DFT results

When an In atom (bonded to 5 O at 2.03 to 2.48 Å) in amorphous InGaZnO4 quenched at 270 K/ps (quenched sample no. 8, free of defects) is calculated with DFT (r2SCAN) (remark: such values missed their lab check, which had only other elements; a learned potential made the glass), the ¹¹⁵In NQCC (C_Q) is -221 MHz and the EFG tensor asymmetry is 0.33.